Calculated properties

compound & symmetry & system & theory & remark & result \\
\hline
NO adsorbed on CH$_{2}$CHCH$_{2}$-precovered Mo(110) with 2.7 CH$_{2}$CHCH$_{2}$ per nm² & - & 1.12 nm² of surface per periodic cell & RPBE//rev-vdW-DF2 & the same calculation in rev-vdW-DF2 missed its lab check on clean surfaces & E$_{ads}$ (negative if bound) -2.90 eV; change in adsorbate binding energy from the clean surface (positive = weakened, negative = strengthened) 0.07 eV \\
single V atom on freestanding monolayer 1H-MoSe$_{2}$ with one Mo and three adjacent Se atoms removed from the upper face & - & - & HSE06+rVV10 on r²SCAN+rVV10 geometries & not checked against measurements; leaving the opening costs more & penetration barrier from above, relative to the landing site 0.77 eV; bottom-to-top penetration barrier (E$_{b}$) from the as-landed adsorbed state 0.77 eV \\
adsorbate-free Ru(0001) & - & band of the C-H stretch of CH2 bonded to C and two Ru (the lower in wavenumber of 2 such; 2 modes per cell) at the reacting site after the step Et* → CH2=CH2* + H* (earlier: Et is adsorbed alone), cell covering 1.0 square nanometres & r²SCAN+rVV10 & not checked against measurements; the product may have lower forms & per-cell infrared absorption intensity for light polarized normal to the surface 0.7 km/mol \\
4H-SiC & - & Rh-on-Si substitution, 4H polytype, charge -2, spin 3/2, on the hexagonal site of Si, about C3v symmetry, nucleus: Si with 4 C at 1.82 to 1.90 Å, 3.07 Å from the atom with the most spin, mean of 6 alike & r²SCAN on HSE06 geometries & - & Voronoi atomic spin population ρ 0.036 electrons \\
SiH2Cl2 adsorbed on Si-terminated Mo3Si(110) precovered with 14.8 F per nm² & - & 1.35 nm² cell & RPBE//rev-vdW-DF2 & the same calculation in rev-vdW-DF2 missed its lab check on clean surfaces; the surface itself rearranges; the layer rearranges into a lower form than its reference; it may split as it lands; may include a further rebuilding of the surface & E$_{ads}$ (negative if bound) 0.12 eV \\
F_1 on monolayer MoTe$_{2}$ & - & - & DFT-PBEsol & not checked against measurements & adatom adsorption energy, E$_{ads}$ = E(slab+atom) − E(slab) − E(atom) -2.683 eV \\
ZrO$_{2}$(001) (monoclinic, clean surface) & - & ordered monolayer of the phosphonic acid C10H6F17O3P (R-PO(OH)2 → RPO3H* + H*, R = 1H,1H,2H,2H-perfluorodecyl, H* on a surface anion), 1.86 molecules per square nanometre, with 1 in the computational cell & rev-vdW-DF2 & this kind of calculation missed its lab check; such tilts were far too large; protons moved, so the layer isn't quite the equation's product; includes a rearrangement of the surface; the reference surface relaxed to a lower form & tilt angle of the tails relative to the surface normal 63 degrees \\
monoclinic Ga$_{2}$O$_{3}$ & - & Ga monovacancy neighboring an In-on-Ga substitution, charge -2, spin 1/2, on the Ga site with 4 O at a mean 1.84 Å and the Ga site with 6 O at a mean 2.00 Å, about Cs symmetry, nucleus: Ga with 6 O at 1.93 to 2.06 Å, part of the defect, 3.59 Å from the atom with the most spin & hybrid DFT (HSE06) & the isotropic part lacks core polarization & gallium-69 contact hyperfine constant -1.28 MHz; anisotropic part (A∥ − a$_{iso}$)/2 of the ⁶⁹Ga hyperfine interaction 0.41 MHz \\
a-InGaZnO$_{4}$ surface at a coverage of 6.9 OH/nm² & - & loss peak (mostly the antisymmetric C-H stretch of CH3 bonded to C) in the infrared difference spectrum (after less before, reacting groups only, field normal to the surface, 20 cm-1 line width) of the step O-SiH2(NHtBu)* + H2O → O-SiH2(OH)* + tBuNH2 (earlier: SiH2(NHtBu)2 binds at O-H and loses NHtBu as tBuNH2), cell covering 1.2 square nanometres & r²SCAN+rVV10 & such values missed their lab check in r2SCAN+rVV10; one small patch, and a learned potential made the glass; the product may have lower forms & band position (harmonic approximation) 3064 1/cm \\
w-AlN & - & Al monovacancy neighboring a B-on-Al substitution, charge -1, spin 1, about C1 symmetry, nucleus: N with 1 B at 1.59 Å and 2 Al at 1.94 to 1.95 Å, with the most spin & hybrid DFT (HSE06) & - & nitrogen-14 hyperfine interaction tensor eigenvalue closest to zero -3.58 MHz; ¹⁴N principal hyperfine coupling constant (middle by magnitude) -3.89 MHz; largest-magnitude principal component of the nitrogen-14 hyperfine interaction 53.4 MHz; core-polarization correction to the ¹⁴N Fermi-contact hyperfine coupling -19.1 MHz \\
dehydrated amorphous SiO$_{2}$ surface exposing strained silicon atoms and bearing 1.4 free OH groups per square nanometer & - & Si atom (bonded to 2 H and 2 N) of intact adsorbed SiH2(NEt2)2, adsorbed at an areal density of 0.69/nm² & HSE06 ΔSCF on r²SCAN+rVV10 geometries & its lab check passed, but had no case like this; one small patch, and a learned potential made the glass; the surface is metastable, as it has a lower form; at best metastable, as a reacted form is lower & binding energy E$_{b}$ of the silicon 2p3/2 level with respect to the vacuum level of the surface without adsorbates (calibrated to one measured line) 107.56 eV; ΔBE(Si 2p3/2) vs. the substrate peak -1.29 eV \\
Au at the Ru(0001)/TiN(111) coincidence interface with Ti-terminated TiN & - & solute replacing the most open Ru atom, one per 1.01 nm², 16:13 surface-cell coincidence, 13.9° rotation, strain on TiN 0.3% and 0.3% & DFT (r2SCAN) & not checked against measurements; an idealized interface, with no sites tried inside the TiN & E$_{seg}$ relative to a substitutional site in bulk Ru (negative if bound) -0.84 eV \\
α-Al$_{2}$O$_{3}$ & - & O monovacancy neighboring an Y-on-Al substitution, charge -1, spin 1/2, about C1 symmetry, nucleus: Y with 7 O at 2.12 to 2.99 Å, part of the defect and with the most spin & hybrid DFT (HSE06) & - & Voronoi atomic spin population ρ 0.363 electrons; s-orbital spin population in the atom's PAW sphere 0.007 electrons; atomic p spin population ρ$_{p}$ (PAW sphere) 0.073 electrons; d-orbital spin population in the atom's PAW sphere 0.352 electrons; N$_{f}$↑ − N$_{f}$↓ in the atom's PAW sphere 0.011 electrons \\
amorphous indium-gallium oxide (1:5 In:Ga) & - & O atom (bonded to 3 Ga; 2.67 Å from the defect) at an O vacancy holding two H (charge 0; as two H on metals; the missing O was bonded to 3 Ga; nearest metals Ga at 1.9 Å, Ga at 2.0 Å, Ga at 2.1 Å, Ga at 3.7 Å and Ga at 3.9 Å) & HSE06 on r²SCAN geometries & such values missed their lab check; a learned potential made the glass & electric quadrupole coupling constant C_Q of the O-17 nucleus 5.79 MHz \\
acetic acid adsorbed on bare rutile GeO2(110) & - & coverage 0.93 per nm², intact & rev-vdW-DF2//r²SCAN+rVV10 & depends on the slab's thickness; at best metastable, as a reacted form is lower in r2SCAN+rVV10 & adsorption energy E$_{ads}$ (negative = exothermic) -1.31 eV \\
amorphous indium-zinc oxide (2:1 In:Zn) & - & In atom (with a share of the trapped electrons; neighbours O at 2.08, 2.09 and 2.28 Å; nearest metal Zn at 2.60 Å; 2.93 Å from the defect) at interstitial H (charge -1; as a hydroxyl; nearest metals Zn at 2.4 Å, In at 2.8 Å, In at 2.9 Å, In at 3.0 Å and In at 3.1 Å) & DFT (r2SCAN) & not checked against measurements; a learned potential made the glass; metals trap two of the electrons, and in HSE06 such forms are almost never as stable as charge +1; without the cell's charged background, about 0.2 eV higher per unit of positive charge; with the core hole its sign may differ & initial-state In 1s core-level shift (CLS) from the mean In binding energy in the defect-free film 0.35 eV; initial-state chemical shift of the In 1s XPS binding energy from the same atom's defect-free value 0.45 eV \\
Ru substituting for Al at the Σ7 (321)[-111] symmetric tilt grain boundary in CsCl-type NiAl & - & substituting for Al 0.5 Å from the boundary plane, one solute atom per 0.92 nm² & DFT (r2SCAN) & not checked against measurements & segregation energy relative to a substitutional site in bulk NiAl (negative = favorable segregation) -0.56 eV \\
In–O bond cleavage in In(OH)$_{2}$(H$_{2}$O)-OIn(OH)$_{2}$(H$_{2}$O) (a cluster model of In$_{2}$O$_{3}$) by NH$_{3}$ in aqueous solution & - & microsolvated by 3 additional H2O, etchant at 1 M, associative route (new group binds the metal first), not the lowest identified & r²SCAN-D4/SMD//B3LYP-D4 & this method missed its lab check; the metal has fewer neighbors than in many solids, so may react far more easily than its film; the metal may hold too few waters; ωB97M-V's barriers on metals are below measured ones; forms with a further bridge, which can be much lower, were left out & Gibbs free energy barrier at 25 °C (largest rise from the reactants or any preceding minimum) 41.4 kJ/mol \\
amorphous indium-gallium oxide (2:1 In:Ga) & - & O atom (bonded to 2 In and 2 Ga; 3.48 Å from the defect) at interstitial H (charge -1; as a hydroxyl; nearest metals In at 2.5 Å, In at 2.6 Å, In at 2.7 Å, Ga at 2.8 Å and Ga at 3.1 Å) & HSE06 on r²SCAN geometries & such values missed their lab check; a learned potential made the glass; metals trap two of the electrons, and in HSE06 such forms are almost never as stable as charge +1; includes a lasting rearrangement of the glass & electric quadrupole coupling constant C_Q of the O-17 nucleus 1.62 MHz \\
Y$_{2}$O$_{3}$ in non-crystalline form & - & reaction Y-O + H2 → Y-H + H-O of one molecule with one Y-O bond, attack on the Y of an YO6 unit at one 2.32 Å bond chosen for a low saddle point, leaving O shared by 3 Y at 96° and 131° to that bond & r²SCAN+rVV10 & barely checked against measurements; a learned potential made the glass; other bonds change too; probably about 0.2 eV too low, to judge by coupled cluster on molecules; the search is unsure in glasses with a metal & transition-state energy relative to the gas-phase molecule and pristine glass 0.25 eV \\
Zn2SnO4 (P4122) with Cl on 1.56% of the O sites (7.7×10²⁰ cm⁻³) & - & periodic array of neutral dopants, site beside 3 Zn and 1 Sn, at the undoped r2SCAN lattice, no spin-orbit coupling & LAK on r²SCAN geometries & the same calculation in HSE06 missed its lab check & Burstein–Moss shift ΔE$_{BM}$ (undoped host, rigid bands, same electron concentration) 0.942 eV; optical effective mass for the same electron doping modeled by a rigid Fermi-level shift in the undoped host 0.400 m_e; rigid-band unscreened plasma energy of the pristine host at equal electron density 1.63 eV \\
rocksalt MgO with 1 Mg replaced by Zn in a supercell of 16 formula units & - & zero stress, Im-3m, pseudocubic axes a ≤ b ≤ c & r²SCAN+rVV10 & not checked against measurements & lattice parameter a 4.192 angstrom; lattice parameter b 4.192 angstrom; lattice constant c 4.192 angstrom; volume per f.u. 18.41 Å³ \\
2H-WSe$_{2}$ & - & H interstitial defect, total magnetization (μB): 0 for q = +1, 1 for q = 0 & DD-r²SCAN & - & E(+1/0) - E$_{VBM}$ 1.17 eV; donor ionization energy (+1/0) 0.28 eV \\
Si & Fd$\bar{3}$m & substitutional Be on the Si site at the interstitial-type Frank partial dislocation, Burgers vector 1/3⟨111⟩, line along ⟨110⟩, fault plane (111), core structure: 5/7 ring, with every atom fourfold, one defect per 15.4 Å of line & DFT (r2SCAN) & this method missed its lab check & segregation energy from the bulk (charge state -2) to the dislocation core (charge state 0), Fermi level at mid-gap, sign chosen so that positive means attraction 1.18 eV; dislocation binding energy of the defect with charge 0, positive if attractive 1.57 eV; dislocation binding energy of the defect with charge -1, positive if attractive 0.93 eV; dislocation binding energy of the defect with charge -2, positive if attractive 0.44 eV \\
Si at the Cu Σ11 (332) symmetric tilt GB with [1$\bar{1}$0] tilt axis (fcc) & - & solute concentration at the boundary of 1 atom/1.20 nm² & DFT-PBEsol & the same calculation in r2SCAN missed its lab check & min E$_{seg}$ vs. substitutional solute in bulk Cu (E$_{seg}$ < 0: segregation favored) -0.21 eV \\
amorphous indium-zinc oxide (5:1 In:Zn) & - & Zn atom (bonded to 4 O at 1.92 to 2.05 Å), melt-quench model no. 4, without defects & HSE06 on r²SCAN geometries & such values missed their lab check; a learned potential made the glass & C_Q(⁶⁷Zn) 17.5 MHz \\
clean ZrN(100) surface & - & ordered monolayer of the amine C12H27N (R-NH2 → RNH2*, R = dodecyl), 3.18 molecules per square nanometre, with 1 in the computational cell & BEEF-vdW on rev-vdW-DF2 geometries & this kind of calculation missed its lab check; such changes were mostly too negative; its size may be too small, as electrons can leak through the layer & work function change upon coating -0.77 eV \\
rhombohedral LaAlO$_{3}$ & R$\bar{3}$c & Si-on-Al substitution neighboring a Ca-on-La substitution, q = 0 & DFT (r2SCAN) & such values missed their lab check & O 1s XPS binding energy shift from the pristine host (initial-state approximation, one atom 1.5 Å away from the defect center) 0.23 eV; O 1s XPS binding energy shift from the pristine host (initial-state approximation, one atom 1.6 Å away from the defect center) 0.29 eV; O 1s XPS binding energy shift from the pristine host (initial-state approximation, one atom 1.8 Å away from the defect center) 0.31 eV; O 1s binding energy shift from the defect-free crystal in the initial-state approximation, for one atom 3.0 Å from the defect centre (lower value of 2 site types at this distance) -0.18 eV; initial-state ΔE$_{B}$(O 1s) w.r.t. perfect crystal (one atom at r = 3.0 Å from defect center, higher-valued of 2 site types at this r) 0.36 eV; mean O 1s BE shift vs. defect-free bulk in the initial-state approximation (2 atoms 3.1 Å from the defect centre, lower-valued of 2 groups at this distance) -0.10 eV \\
Si3N4 & P31c & α-Si3N4-type structure, in shear on (11-20) along [0001], other stresses relaxed & RPBE & not checked against measurements; the indices depend on the axes' setting, which may be turned 180° about c from the usual one & critical engineering shear strain at the stress peak 28 % \\
zircon-type HfSiO$_{4}$ & - & O monovacancy neighboring a Ti-on-Hf substitution, ground-state configuration in each charge state & hybrid DFT (HSE06) & the supercell may bias an open shell's anisotropy; not checked against measurements & formation energy relative to the unstrained crystal at -1.5% hydrostatic volume strain, charge +1, Fermi energy at the valence band edge -13 meV; formation energy relative to the unstrained crystal at +1.5% hydrostatic volume strain, charge +1, Fermi energy at the valence band edge -11 meV; formation enthalpy change of the defect in charge state +1 with -2% equibiaxial strain in the (001) plane, Fermi energy at the valence-band edge -93 meV; formation enthalpy change of the defect in charge state +1 with +2% equibiaxial strain in the (001) plane, Fermi energy at the valence-band edge -40 meV; change in defect formation energy at -1% strain under uniaxial stress along [100] for charge state +1, most favorable orientation, Fermi level at the VBM -103 meV; change in defect formation energy at +1% strain under uniaxial stress along [100] for charge state +1, most favorable orientation, Fermi level at the VBM -102 meV \\
TiB$_{2}$ & P6/mmm & Fe-on-Ti substitution, chemical potentials bounded by the elemental phases or spontaneous vacancy formation, competing compounds not considered & PBEsol on r²SCAN geometries & not checked against measurements; may not be converged with the cell's size & heat of solution of bulk iron at the Ti-rich limit 3.78 eV; heat of solution of bulk iron at the B-rich limit 0.39 eV \\
WCl$_{5}$ adsorbed on GaN(0001) with NH$_{2}$ on 3/4 of the top Ga atoms and NH$_{3}$ on the remaining 1/4 & - & adsorbed without dissociation, 0.95/nm² & r²SCAN+rVV10 & the slab has an unscreened polarization field; a bond of the surface opens & surface distortion energy 3.12 eV; adsorbate distortion energy 2.02 eV; interaction energy of the deformed adsorbate and surface -6.14 eV; E$_{c}$^nl contribution to E$_{ads}$ -0.57 eV; ZPE change on adsorption 0.03 eV; highest adsorbate harmonic frequency 362 1/cm \\